First-principles data

Q: What does PBEsol ΔSCF on r²SCAN+rVV10 geometries give for a surface Mo atom (bonded to O and 10 Mo, and to F of the adsorbate; 1.1 Å below the adsorbate-free surface's top heavy atom; one of 3 alike) beside intact adsorbed MoF6 on Mo(110), with half a layer of O in threefold hollows (2×1) (coverage 0.89 per nm²) (remark: its lab check passed, but had no case like this; partly dissociated, with a bond stretched by over 18%; at best metastable, as a reacted form is lower; a bond of the surface opens)?
A: The Mo 3d5/2 core-electron binding energy (CEBE) from EF on a scale anchored to one measured line is 228.11 eV and the Mo 3d5/2 chemical shift referenced to the substrate's own Mo 3d5/2 line is 0.22 eV.